{"formula": "wurtzite GaN(0001) film sandwiched between N-terminated VN(111) electrodes under short-circuit conditions", "case": "8 cation planes thick, rock-salt VN strained to fit the film, abrupt single-domain model, at the interface that the polarization points toward", "xc": "r²SCAN+rVV10", "remark": "not checked against measurements; an electrode reconstructed", "areal density of contacts from the film's Ga to the electrode's N [per nm²]": 11.4, "shortest length of contacts from the film's Ga to the electrode's N [Å]": 1.92, "mean length of contacts from the film's Ga to the electrode's N [Å]": 2.03, "areal density of contacts from the film's Ga to the electrode's V [per nm²]": 9.8, "shortest length of contacts from the film's Ga to the electrode's V [Å]": 2.92, "mean length of contacts from the film's Ga to the electrode's V [Å]": 3.09}
{"formula": "zirconium disilicide (ZrSi2)", "sg": "No. 63", "case": "one He atom captured by the Si monovacancy, lowest-energy Si site", "xc": "r²SCAN+rVV10 on rescaled r²SCAN geometries", "remark": "not checked against measurements", "log10 of the vacancies per host atom needed to trap half of the He (100 °C)": -26.1, "log10 of the vacancies per host atom needed to trap half of the He (400 °C)": -15.0, "log10 of the vacancies per host atom needed to trap half of the He (800 °C)": -9.9}
{"formula": "α-cristobalite SiO2(101) surface with 4.9 single silanol groups per nm²", "case": "loss peak (mostly the O-H stretch of weakly hydrogen-bonded OH bonded to Si; the lower in wavenumber of 2 such) in the infrared difference spectrum (after less before, reacting groups only, field normal to the surface, 20 cm-1 line width) of the step O-H* + BCl3 → O-BCl2* + HCl, lateral cell size 1.6 nm²", "xc": "r²SCAN+rVV10", "remark": "such values missed their lab check in r2SCAN+rVV10; the product may have lower forms", "harmonic wavenumber [cm-1]": 3713}
{"formula": "hydroxylated monoclinic ZrO2 (-111) with a bridging OH density of 4.5 nm⁻²", "case": "reaction O-H* + Zr(MeCp)2Me(OMe) → O-Zr(MeCp)2(OMe)* + CH4 (first ligand exchange), periodic cell with a 1.33 nm² cross section", "xc": "HSE06-D3(BJ)//r²SCAN+rVV10", "remark": "r2SCAN+rVV10 missed its lab check on barriers", "activation barrier (from the adsorbed state) [eV]": 0.70, "transition-state energy (relative to the separated reactants) [eV]": -1.35, "reverse barrier (from the adsorbed products) [eV]": 1.97, "overall barrier (largest rise from any state to a later one, desorption included) [eV]": 0.70}
{"formula": "first transition state in the aqueous cleavage of the Si-O bond of Si(CH3)2(OH)-OSi(OH)3 (a cluster model of a low-k organosilicate) by F⁻ with NH4⁺", "case": "3 further explicit waters, etchant at 1 mol/L, its parts already together, associative path; at this point: Si-F forms", "xc": "ωB97M-V/SMD//B3LYP-D4", "Si-O Wiberg bond order (bond to the leaving group)": 0.71, "intrinsic atomic orbital charge on the central Si [e]": 1.70, "intrinsic atomic orbital charge on the leaving O [e]": -1.01, "Si-F Wiberg bond order (forming bond)": 0.19}
{"formula": "gold dialuminide (AuAl2)", "sg": "No. 225", "case": "Zn_Al", "xc": "PBEsol on r²SCAN geometries", "remark": "not checked against measurements", "solution energy (against bulk Zn and bulk Al) [eV]": 0.47}
{"formula": "wurtzite aluminium nitride", "sg": "No. 186", "case": "Ge_Al–Zr_Al pair, most stable geometry for each charge state", "xc": "DD-r²SCAN", "remark": "not checked against measurements", "lowest principal value of the elastic dipole (positive if it expands the crystal) (charge -1, Fermi level at the valence band top) [eV]": 13.2, "middle principal value of the elastic dipole (positive if it expands the crystal) (charge -1, Fermi level at the valence band top) [eV]": 25.8, "highest principal value of the elastic dipole (positive if it expands the crystal) (charge -1, Fermi level at the valence band top) [eV]": 28.8}
{"formula": "gas-phase reaction Pt(NH2)2F4 + NH3 → Pt(NH2)3F3 + HF", "xc": "ωB97X-D3(BJ)", "remark": "spin-contaminated; a species has a lower, rearranged form", "activation entropy at 298 K and 1 bar (from separated reactants, singlet path) [J/(mol K)]": -168.7, "zero-point contribution to the activation enthalpy (from separated reactants, singlet path) [kJ/mol]": 12.2}
{"formula": "TiSi", "sg": "Pnma", "case": "Mg migration by the interstitial mechanism, axes b < c < a", "xc": "RPBE on r²SCAN geometries", "remark": "not checked against measurements", "migration barrier (along [010]) [eV]": 1.71, "migration barrier (in all three dimensions) [eV]": 1.73, "solution energy at the highest saddle (against bulk Mg) [eV]": 7.00, "energy of the true interstitial above the lowest form, where it takes a host atom's site [eV]": 0.39, "migration barrier as a true interstitial, never resting on a host atom's site [eV]": 1.32}
{"formula": "IrAl", "sg": "No. 221", "case": "Re_Ir", "xc": "RPBE on r²SCAN geometries", "remark": "not checked against measurements; may not be converged with the cell's size", "solution energy (against bulk Re and bulk Ir) [eV]": 0.90}
{"formula": "rhodium monosilicide (RhSi)", "sg": "No. 198", "case": "B20 structure, loaded in tension along [111] under uniaxial stress", "xc": "RPBE", "remark": "not checked against measurements", "engineering tensile strain at the peak stress [%]": 22.5}
{"formula": "encounter complex of Mo(CH2CHCHCH2)2 and SiH2Cl2 en route to the oxidative-addition product MoH(CH2CHCHCH2)2(SiHCl2) in the gas phase", "case": "triplet state", "xc": "PBE0-D3(BJ)//ωB97X-D3(BJ)", "remark": "not checked against measurements", "enthalpy at 298 K relative to the separated reactants [kJ/mol]": -13.8}
{"formula": "Al(CH3)2Cl* → Al(CH3)2* + Cl* step on Al/Ni-terminated NiAl(110) carrying 2.4 preadsorbed acetylacetonate (acac) ligands per nm²", "case": "1.64 nm² cell, acac: acetylacetonate", "xc": "RPBE//rev-vdW-DF2", "remark": "the saddle has no imaginary mode on a rigid slab; the reactant is unbound in this method, so this means little", "activation barrier from the adsorbed reactant [eV]": 0.03}
{"formula": "amorphous indium zinc oxide with an atomic In:Zn ratio of 1:1", "case": "Zn atom (neighbours O at 1.93 and 1.95 Å; nearest metal Zn at 2.69 Å; 3.19 Å from the defect) with the most spin in its sphere at an O vacancy holding one H (charge 0; as H on metal; the missing O was bonded to 1 In and 2 Zn; nearest metals Zn at 1.8 Å, Zn at 1.9 Å, In at 2.7 Å, Zn at 3.2 Å and Zn at 3.7 Å)", "xc": "LAK on r²SCAN geometries", "remark": "a learned potential made the glass; this form is never the stable one in HSE06", "net s spin on the atom (in its PAW sphere) [electrons]": 0.147, "net p spin on the atom (in its PAW sphere) [electrons]": 0.079, "net d spin on the atom (in its PAW sphere) [electrons]": -0.014}
{"formula": "F-adsorbed Ag(100) (θ = 0.8 F/nm², initially adsorbate-free surface)", "case": "lateral cell area of 1.33 nm²", "xc": "rev-vdW-DF2//r²SCAN+rVV10", "remark": "r2SCAN+rVV10 missed its lab check on level shifts", "work function [eV]": 4.72, "change in work function from the unmodified surface [eV]": 0.20}
{"formula": "aqueous reaction Si(CH3)(OH)2-OSiH3 + H2O (Si–O cleavage, low-k organosilicate cluster model)", "case": "2 additional explicit water molecules, pure water, associative mechanism", "xc": "DLPNO-CCSD(T)/CBS//B3LYP-D4 plus ωB97M-V/SMD solvation", "remark": "this method missed its lab check; in ωB97M-V/SMD it lies below a neighboring minimum, so is no barrier from that side", "Gibbs energy of the second transition state relative to the separated reactants (H transfer, 25 °C) [kJ/mol]": 120.2}